First-principles data

GGA-PBEsol predicts that the (010) surface of GdSn2 (Cmcm) (8.1 Å film) has a nearest-neighbor distance averaged over all atoms of 3.101 angstrom, a film thickness (nucleus to nucleus) of 5.735 angstrom and a minimum nearest-neighbour distance of 3.087 angstrom.
r2SCAN+D3(BJ)-ATM gives a (001) slab of intermetallic ScPdIn2 (#63) (3.6 Å film) an electron work function of 3.92 eV.
GGA-PBEsol gives Fe substituting for In (next to 2 P and 2 Sb) in In4P3Sb (Pmm2) (1 in 16) (remark: doubtful: the moment doesn't fit the electron count, so bands are partly filled on this k-mesh) a total spin moment m_s of the cell of 3.417 μ_B and a largest on-site spin moment of 2.643 μ_B.
GGA-PBEsol gives a neutral Cu-on-Ni antisite defect (Cu(Ni)) in intermetallic PdNiCu (#107) (27-atom cell) a density of states within about 0.4 eV of the Fermi energy of 1.236 states/eV per atom, a near-E_F spin polarization of -36.39 % and a largest on-site spin moment of 0.513 μ_B.